According to r²SCAN, M'-TmTaO₄ has a heat of formation of -3.61 eV per atom.
According to r²SCAN, hexagonal BaCu₃Zn₂ [P6/mmm] has a heat of formation of -0.06 eV per atom.
According to r²SCAN, rhombohedral LaAuO₂ [R3̄m] has a heat of formation of -2.37 eV per atom.
At the r²SCAN level, perovskite-type NdRh₃B shows a heat of formation of -0.75 eV per atom.
According to r²SCAN, tetragonal Y₃Zr₄Pd₈ [I4/mmm] has a heat of formation of -0.77 eV per atom.
At the r²SCAN level, Lu2Si2O7 [C2/m] shows a heat of formation of -3.48 eV per atom.
According to r²SCAN+rVV10, monoclinic La₂CdSe₄ [P2/c] has a heat of formation of -1.78 eV per atom.
According to r²SCAN+rVV10, monoclinic PdNb₂Se₆ [C2/m] has a heat of formation of -0.80 eV per atom.
At the r²SCAN level, tetragonal VW₆Mo₂As [P4/nmm] shows a heat of formation of -0.09 eV per atom.
According to HSE06+D3, rhombohedral Tl₁₂Sb₄Te₃S₉ [R3] has a heat of formation of -0.32 eV per atom.
According to r²SCAN, Hf2BBi2 [P-3m1] has a heat of formation of -0.46 eV per atom.
At the r²SCAN level, tetragonal CsNa₂BN₂ [I4/mmm] shows a heat of formation of -0.64 eV per atom.
At the r²SCAN+rVV10 level, CsAgBr2 [P-4m2] shows a heat of formation of -1.22 eV per atom.
At the r²SCAN level, tetragonal LiZn₂GaO₄ [I4̄2m] shows a heat of formation of -1.91 eV per atom.
According to PBE, Ir2Si [Fm-3m] has a heat of formation of -0.47 eV per atom.
At the r²SCAN level, rhombohedral Sr₈Ti₇GeO₂₄ [R3̄] shows a heat of formation of -3.33 eV per atom.
At the PBE level, NaCl-type CeTe shows a heat of formation of -1.38 eV per atom. In the lab, it shows a formation enthalpy of -336 kJ/mol (calorimetry).
According to r²SCAN, tetragonal TiW₄As₄ [I4/m] has a heat of formation of -0.22 eV per atom.
At the r²SCAN level, Mn5Si3-type Zr5Si3 [P63/mcm] shows a heat of formation of -0.87 eV per atom. Experimentally, it has a formation enthalpy of -147 kcal/mol, or -0.797 eV/atom (hexagonal).
According to r²SCAN, orthorhombic LaMgSn [Pnma] has a heat of formation of -0.70 eV per atom.
At the r²SCAN level, rhombohedral CaTm₂HfS₆ [R3] shows a heat of formation of -2.19 eV per atom.
According to r²SCAN+rVV10, ZnGa2S4 [P21/m] has a heat of formation of -0.83 eV per atom.
According to r²SCAN+rVV10, orthorhombic Na₂CdCl₄ [Pbam] has a heat of formation of -1.84 eV per atom.
According to PBE, tetragonal HgInAsSe [P4̄m2] has a heat of formation of -0.20 eV per atom.